{"formula": "Rh3NiAl4", "sg": "P4/mmm", "xc": "GGA-PBEsol", "intrinsic resistivity at 300 K [μΩ cm]": 9.5}
{"formula": "AlLa", "sg": "Pm-3m", "case": "on the lattice of MgLa", "xc": "GGA-PBEsol", "intrinsic resistivity at 300 K [μΩ cm]": 30.1}
{"formula": "TiPtNi2", "sg": "Cmcm", "xc": "GGA-PBEsol", "remark": "doubtful", "intrinsic resistivity at 300 K [μΩ cm]": 24.1}
{"formula": "TiRhCuAl", "sg": "F-43m", "xc": "GGA-PBEsol", "intrinsic resistivity at 300 K [μΩ cm]": 52.7}
{"formula": "YPd7", "sg": "Fm-3m", "xc": "r²SCAN", "intrinsic resistivity at 300 K [μΩ cm]": 11.5}
{"formula": "Ti2WIn", "sg": "P4/mmm", "xc": "GGA-PBEsol", "intrinsic resistivity at 300 K [μΩ cm]": 32.8}
{"formula": "LaRu2AsP", "sg": "I4mm", "xc": "GGA-PBEsol", "intrinsic resistivity at 300 K [μΩ cm]": 55.7}
{"formula": "CaPtNiGa2", "sg": "I-4m2", "xc": "r²SCAN", "intrinsic resistivity at 300 K [μΩ cm]": 20.6}
{"formula": "Nb2RhSi2", "sg": "P4/mbm", "xc": "GGA-PBEsol", "intrinsic resistivity at 300 K [μΩ cm]": 69.3}
{"formula": "Hf3NbCN2", "sg": "I4mm", "xc": "r²SCAN", "intrinsic resistivity at 300 K [μΩ cm]": 42.8}
{"formula": "BaCaMgAu2", "sg": "I-4m2", "xc": "GGA-PBEsol", "intrinsic resistivity at 300 K [μΩ cm]": 32.2}
{"formula": "SrNiCuSi", "sg": "R3m", "case": "in the unit cell of SrNiCuGa", "xc": "GGA-PBEsol", "intrinsic resistivity at 300 K [μΩ cm]": 16.4}
{"formula": "MgScAu2", "sg": "P63/mmc", "xc": "GGA-PBEsol", "intrinsic resistivity at 300 K [μΩ cm]": 21.8}
{"formula": "Si4C3Ge", "sg": "P-43m", "case": "-1.5% biaxial strain in the (001) plane", "xc": "r²SCAN", "remark": "doubtful", "intrinsic resistivity at 300 K [μΩ cm]": 40.3}
{"formula": "BaLaCu2Sb2", "sg": "P-3m1", "xc": "r²SCAN", "remark": "doubtful", "intrinsic resistivity at 300 K [μΩ cm]": 123.7}
{"formula": "Nb6MoZn", "sg": "I4/mmm", "xc": "r²SCAN", "intrinsic resistivity at 300 K [μΩ cm]": 54.7}
{"formula": "InLaCuGa2", "sg": "I-4m2", "xc": "r²SCAN", "intrinsic resistivity at 300 K [μΩ cm]": 20.8}
{"formula": "MoWC2", "sg": "P6_3/mmc", "xc": "GGA-PBEsol", "intrinsic resistivity at 300 K [μΩ cm]": 31.4}
{"formula": "SrMgSn2Al", "sg": "I-4m2", "xc": "r²SCAN", "intrinsic resistivity at 300 K [μΩ cm]": 44.4}
{"formula": "LaAuN", "sg": "P4/nmm", "xc": "GGA-PBEsol", "intrinsic resistivity at 300 K [μΩ cm]": 33.1}
{"formula": "Nb2Ti2CN3", "sg": "P2/m", "case": "on the lattice of Nb2Mo2CN3", "xc": "GGA-PBEsol", "intrinsic resistivity at 300 K [μΩ cm]": 40.4}
{"formula": "Mo4Rh", "sg": "R-3m", "xc": "GGA-PBEsol", "intrinsic resistivity at 300 K [μΩ cm]": 38.7}
{"formula": "TaTi3Si4", "sg": "Pm", "xc": "r²SCAN", "intrinsic resistivity at 300 K [μΩ cm]": 31.0}
{"formula": "MgZrRuRh", "sg": "P4mm", "xc": "r²SCAN", "intrinsic resistivity at 300 K [μΩ cm]": 8.1}